formula & symmetry & system & method & remark & result \\
\hline
NiAg8 & I4/mmm & +6.75% shear strain between [001] and [100] & WC & - & density of states within about 0.2 eV of the Fermi level 0.349 states/eV per atom \\
SrGeF & R-3m & - & GGA-PBEsol & - & bulk modulus 60 GPa \\
monoclinic TiSi$_{4}$C$_{4}$Sn & Cm & - & PET-MAD-S 1.6 (machine-learned potential) & - & shear modulus (Hill average) 51.15 GPa; Young's modulus (Hill average) 131.8 GPa; Poisson's ratio (Hill average) 0.289; longitudinal speed of sound in a polycrystal 6.566 km/s; transverse speed of sound in a polycrystal 3.577 km/s; elastic Debye temperature 497.9 K \\
rhombohedral ZnIrF$_{6}$ (zinc iridium fluoride) & R-3 & - & GGA-PBEsol & - & transverse speed of sound in a polycrystal 1.934 km/s; elastic Debye temperature 274.1 K \\
rhombohedral Li$_{4}$Co$_{3}$IrTe$_{8}$ (lithium cobalt iridium telluride) & R-3m & - & SevenNet-l3i5 (machine-learned potential) & without LO-TO splitting & top optical phonon 465 cm-1 \\
orthorhombic TiRuSi (titanium ruthenium silicide) & Pnma & (001)-plane biaxial strain: -4.5% & CHGNet 0.3.0 (machine-learned potential) & - & energy relative to the unstrained cell 9.956 meV/atom; mean in-plane stress, positive in tension -2.671 GPa \\
tetragonal K$_{5}$AgO$_{2}$Se & P4/mmm & - & WC & - & energy of formation -1.16 eV/atom \\
hexagonal Hf$_{3}$Zr$_{3}$PtSb$_{2}$ (hafnium zirconium platinum antimonide) & P-62m & (11-20)-plane biaxial strain: +1% & r2SCAN meta-GGA & - & volume 21.8 Å³/atom \\
Cr6SnPb & Pm-3 & on the lattice of Mo6SnPb & r2SCAN meta-GGA & - & calculated band gap 0.00 eV \\
Sr2RuCuZn6 & C2/m & +2% biaxial strain in the (001) plane & r2SCAN meta-GGA & - & calculated band gap 0.00 eV \\
tetragonal intermetallic RuIn$_{2}$ & I4/mcm & fixed RuSn$_{2}$ cell & HSE06 hybrid DFT & - & elastic constant C33 178.5 GPa; elastic constant C44 71.64 GPa; Poisson's ratio (Hill average) 0.119; longitudinal speed of sound in a polycrystal 4.097 km/s; transverse speed of sound in a polycrystal 2.694 km/s; elastic Debye temperature 327.6 K \\
tetragonal NbCoSe$_{2}$ (niobium cobalt selenide) & P-4m2 & (001)-plane biaxial strain: +2.4% & DFT-LDA & - & volume 20.2 Å³/atom \\
NiVO4 & P2/c & at 1.5 GPa & WC & - & density of states within about 0.4 eV of the Fermi level 0.422 states/eV per atom; spin polarisation near the Fermi level 40.26 %; largest spin moment on one atom 0.700 μB \\
Mg6Zn3HgS2Te8 & Cm & +1% biaxial strain in the (100) plane & r2SCAN meta-GGA & - & volume 30.6 Å³/atom \\
CsCl-type PdAl & - & [111] axis strained uniaxially by +0.5% & rev-vdW-DF2 & - & density of states within about 0.2 eV of the Fermi level 0.317 states/eV per atom; mean Fermi velocity 10.51 10⁵ m/s; energy relative to the unstrained cell 0.230 meV/atom; uniaxial stress, positive in tension 1.077 GPa \\
monoclinic HfZr$_{2}$NbTe$_{8}$ (hafnium zirconium niobium telluride) & P2/m & - & TM & - & density of states within about 0.4 eV of the Fermi level 0.461 states/eV per atom \\